DFT results

[optB88-vdW] tetragonal MgRh2Al (P4/mmm), In on the Mg site, 1 in 8 (remark: doubtful: it includes the strain energy of another functional's geometry): energy of substitution = 0.01 eV
[r2SCAN] Fe2Ir (C2/m), (001) surface, 11.7 Å film: D(E) averaged from about 0.2 eV below to about 0.2 eV above E_F = 0.704 states/eV per atom, spin polarisation in the vicinity of the Fermi level = -35.18 %, maximum atom-resolved spin moment = 3.240 μB
[PBEsol] trigonal SnSi3C2Ge2 (P3m1), neutral C monovacancy (next to 3 Si and 1 Sn), 32-atom cell: D(E) averaged from about 0.4 eV below to about 0.4 eV above E_F = 0.189 states/eV per atom
[PBEsol] monoclinic Pb4Sn3Se2Te5 (Cm), neutral Te monovacancy (site 5 of 5), 42-atom cell: mean outward displacement of first-shell atoms from the defect site = -0.147 angstrom, max. displacement of host atoms = 0.345 angstrom